According to DFT (r2SCAN), orthorhombic intermetallic CuAgAu14 (Amm2) has a Cu–Au nearest-neighbor distance of 2.83 Å, a shortest Au–Au bond length of 2.85 Å and an Ag–Au nearest-neighbor distance of 2.87 Å.

At the DFT (r2SCAN) level, orthorhombic barium platinum hydride (BaPtH4) (Immm) shows a Pt–H nearest-neighbor distance of 1.64 Å and a Ba–H nearest-neighbor distance of 2.83 Å.

According to DFT (r2SCAN), monoclinic sodium platinum rhodium oxide (Na4Pt3RhO8) (C2/m) has a Pt–O nearest-neighbor distance of 2.02 Å, a Rh–O nearest-neighbor distance of 2.02 Å and a Na–O nearest-neighbor distance of 2.25 Å.

According to DFT (r2SCAN), monoclinic calcium rhodium germanide (Ca3Rh3Ge8) (C2/m) has a Rh–Ge nearest-neighbor distance of 2.45 Å and a Ca–Ge nearest-neighbor distance of 2.94 Å.

At the DFT (r2SCAN) level, cubic silver palladium telluride (AgPdTe) (F-43m) shows an Ag–Pd nearest-neighbor distance of 2.76 Å and a Pd–Te nearest-neighbor distance of 2.76 Å.

According to DFT (r2SCAN), monoclinic intermetallic La4RhSn2 (P2_1/m) has a La–Rh nearest-neighbor distance of 2.55 Å, a Rh–Sn nearest-neighbor distance of 2.68 Å and a La–Sn nearest-neighbor distance of 3.34 Å.

At the r²SCAN+rVV10 level, triclinic C3H11ClNOP (P-1) shows a H–N nearest-neighbor distance of 1.04 Å, a C–H nearest-neighbor distance of 1.09 Å, a P–O nearest-neighbor distance of 1.50 Å and a H–Cl nearest-neighbor distance of 2.08 Å.

According to r²SCAN+rVV10, cubic neptunium telluride (NpTe) (Pm-3m) has a Np–Te nearest-neighbor distance of 3.31 Å.

At the DFT (r2SCAN) level, Ce3Pr2NdN6 (C2/m) shows a Ce–N nearest-neighbor distance of 2.50 Å, a Nd–N nearest-neighbor distance of 2.60 Å and a Pr–N nearest-neighbor distance of 2.62 Å.

According to DFT (r2SCAN), monoclinic intermetallic La6Ru3Ag (P2_1/m) has a La–Ru nearest-neighbor distance of 2.68 Å and a La–Ag nearest-neighbor distance of 3.29 Å.

At the DFT (r2SCAN) level, hexagonal iron germanide (Fe5Ge2) (P6_3cm) shows a Fe–Ge nearest-neighbor distance of 2.43 Å and a shortest Fe–Fe bond length of 2.47 Å.

According to DFT (r2SCAN), monoclinic intermetallic PtAu3 (C2/m) has a Pt–Au nearest-neighbor distance of 2.84 Å and a shortest Au–Au bond length of 2.85 Å.